compound; case; method; remark; O 1s binding energy shift in the initial-state approximation, relative to the O mean in the pristine film [eV]; initial-state chemical shift of the O 1s XPS binding energy from the same atom's defect-free value [eV]
amorphous InGaZnO4 (a-InGaZnO4); "O atom (bonded to 2 In, 1 Ga and 1 Zn; 2.33 Å from the defect) at an O vacancy (charge 0; the missing O was bonded to 2 In, 1 Ga and 1 Zn; nearest metals In at 2.0 Å, In at 2.1 Å, Ga at 2.4 Å, Zn at 2.4 Å and In at 3.2 Å)"; r2SCAN meta-GGA; "not checked against measurements; a learned potential made the glass; with the core hole its sign may differ"; 0.48; 0.47